DFT results

r2SCAN shifted to the HSE06 gap run on Li3ScRh2O6 (C2/m) finished: refractive index at long wavelengths = 2.24, electronic permittivity = 5.00, refractive index at 589 nm = 2.32, birefringence at long wavelengths = 0.234, birefringence at 589 nm = 0.267, Abbe number = 20
r2SCAN+rVV10 shifted to the HSE06 gap run on sodium calcium rhodium chloride NaCaRhCl6 (P-31c) finished: refractive index at long wavelengths = 1.87, electronic permittivity = 3.48, refractive index at 589 nm = 1.92, birefringence at long wavelengths = 0.004, birefringence at 589 nm = 0.001, Abbe number = 20
r2SCAN+U shifted to the HSE06 gap run on lanthanum titanium oxide LaTi6O12 (Cm) finished: refractive index at long wavelengths = 2.71, electronic permittivity = 7.35, refractive index at 589 nm = 1.82, birefringence at long wavelengths = 0.512, birefringence at 589 nm = 0.579, onset of direct absorption at 1 per μm = 1.23 eV
r2SCAN shifted to the HSE06 gap run on sodium strontium rhenium nitride NaSr2ReN4 (P21/m) finished: refractive index at long wavelengths = 2.26, electronic permittivity = 5.10, refractive index at 589 nm = 2.37, birefringence at long wavelengths = 0.094, birefringence at 589 nm = 0.113, Abbe number = 16
r2SCAN+U shifted to the HSE06 gap run on manganese titanium oxide Mn3Ti5O16 (Cm) finished: refractive index at long wavelengths = 2.36, electronic permittivity = 5.58, refractive index at 589 nm = 2.48, birefringence at long wavelengths = 0.141, birefringence at 589 nm = 0.158, Abbe number = 16
r2SCAN shifted to the HSE06 gap run on lanthanum gallium fluoride LaGaF6 (Fm-3m) finished: refractive index at long wavelengths = 1.39, electronic permittivity = 1.92, refractive index at 589 nm = 1.39, Abbe number = 89, onset of direct absorption at 1 per μm = 9.08 eV, calculated onset above band gap = 0.13 eV
r2SCAN+rVV10 shifted to the HSE06 gap run on thallium samarium bismuth sulfide Tl3SmBi2S6 (C2/m) finished: refractive index at long wavelengths = 3.16, electronic permittivity = 10.0, refractive index at 589 nm = 3.81, birefringence at long wavelengths = 0.035, birefringence at 589 nm = 0.037, onset of direct absorption at 1 per μm = 2.13 eV
r2SCAN shifted to the HSE06 gap run on ZrLi2TeO6 (R3) finished: refractive index at long wavelengths = 1.92, electronic permittivity = 3.69, refractive index at 589 nm = 1.95, birefringence at long wavelengths = 0.010, birefringence at 589 nm = 0.013, Abbe number = 40
r2SCAN+rVV10 shifted to the HSE06 gap run on sodium yttrium scandium telluride Na2YScTe4 (P2/m) finished: refractive index at long wavelengths = 2.69, electronic permittivity = 7.25, refractive index at 589 nm = 3.18, birefringence at long wavelengths = 0.219, birefringence at 589 nm = 0.518, onset of direct absorption at 1 per μm = 2.26 eV
r2SCAN+U shifted to the HSE06 gap run on CoBaP2O7 (P-1) finished: refractive index at long wavelengths = 1.68, electronic permittivity = 2.84, refractive index at 589 nm = 1.70, birefringence at long wavelengths = 0.025, birefringence at 589 nm = 0.027, Abbe number = 66
r2SCAN shifted to the HSE06 gap run on Rb2SbOF5 (I4mm) finished: refractive index at long wavelengths = 1.47, electronic permittivity = 2.15, refractive index at 589 nm = 1.48, birefringence at long wavelengths = 0.038, birefringence at 589 nm = 0.041, Abbe number = 66
r2SCAN+rVV10 shifted to the HSE06 gap run on Cs5TaS4Br2 (Amm2) finished: refractive index at long wavelengths = 1.82, electronic permittivity = 3.32, refractive index at 589 nm = 1.88, birefringence at long wavelengths = 0.019, birefringence at 589 nm = 0.021, Abbe number = 18
r2SCAN shifted to the HSE06 gap run on barium zinc platinum oxide Ba3ZnPtO6 (R-3c) finished: refractive index at long wavelengths = 2.11, electronic permittivity = 4.45, refractive index at 589 nm = 2.16, birefringence at long wavelengths = 0.091, birefringence at 589 nm = 0.103, Abbe number = 29
r2SCAN shifted to the HSE06 gap run on Ba9Ge4O (I4/m) finished: refractive index at long wavelengths = 4.19, electronic permittivity = 17.6, refractive index at 589 nm = 2.91, birefringence at long wavelengths = 0.128, birefringence at 589 nm = 0.443, onset of direct absorption at 1 per μm = 0.59 eV
r2SCAN shifted to the HSE06 gap run on barium strontium tungsten oxide Ba2SrWO6 (I4/m) finished: refractive index at long wavelengths = 2.03, electronic permittivity = 4.11, refractive index at 589 nm = 2.08, birefringence at long wavelengths = 0.017, birefringence at 589 nm = 0.017, Abbe number = 28
r2SCAN+U+rVV10 shifted to the HSE06 gap run on calcium cobalt manganese oxide CaCo2Mn4O12 (P1) finished: refractive index at long wavelengths = 2.32, electronic permittivity = 5.38, refractive index at 589 nm = 2.43, birefringence at long wavelengths = 0.362, birefringence at 589 nm = 0.416, Abbe number = 15
r2SCAN+U shifted to the HSE06 gap run on sodium cerium uranium chloride Na2CeUCl8 (P2/m) finished: refractive index at long wavelengths = 1.67, electronic permittivity = 2.79, refractive index at 589 nm = 1.71, birefringence at long wavelengths = 0.063, birefringence at 589 nm = 0.090, onset of direct absorption at 1 per μm = 2.52 eV
r2SCAN shifted to the HSE06 gap + SOC run on PbAtF (P4/nmm) finished: refractive index at long wavelengths = 2.72, electronic permittivity = 7.37, refractive index at 589 nm = 3.23, birefringence at long wavelengths = 0.459, birefringence at 589 nm = 0.805, onset of direct absorption at 1 per μm = 1.80 eV
r2SCAN shifted to the HSE06 gap run on KTaP4O13 (P212121) finished: refractive index at long wavelengths = 1.64, electronic permittivity = 2.70, refractive index at 589 nm = 1.66, birefringence at long wavelengths = 0.017, birefringence at 589 nm = 0.019, Abbe number = 43
r2SCAN shifted to the HSE06 gap + SOC run on LuSbI6 (C2) finished: refractive index at long wavelengths = 2.43, electronic permittivity = 5.91, refractive index at 589 nm = 2.70, birefringence at long wavelengths = 0.079, birefringence at 589 nm = 0.131, Abbe number = 5.5
r2SCAN shifted to the HSE06 gap + SOC run on calcium lead sulfide CaPb4S5 (Immm) finished: refractive index at long wavelengths = 3.60, electronic permittivity = 13.0, refractive index at 589 nm = 4.27, birefringence at long wavelengths = 0.281, birefringence at 589 nm = 0.503, onset of direct absorption at 1 per μm = 0.89 eV
r2SCAN shifted to the HSE06 gap run on strontium zinc palladium fluoride SrZnPdF6 (P312) finished: refractive index at long wavelengths = 1.51, electronic permittivity = 2.29, refractive index at 589 nm = 1.53, birefringence at long wavelengths = 0.026, birefringence at 589 nm = 0.028, Abbe number = 60
r2SCAN shifted to the HSE06 gap run on PaOS (P4/nmm) finished: refractive index at long wavelengths = 4.07, electronic permittivity = 16.6, refractive index at 589 nm = 2.05, birefringence at long wavelengths = 1.832, birefringence at 589 nm = 0.584, onset of direct absorption at 1 per μm = 1.01 eV
r2SCAN+rVV10 shifted to the HSE06 gap run on Rb2OHI (P21/m) finished: refractive index at long wavelengths = 1.66, electronic permittivity = 2.75, refractive index at 589 nm = 1.69, birefringence at long wavelengths = 0.011, birefringence at 589 nm = 0.011, Abbe number = 32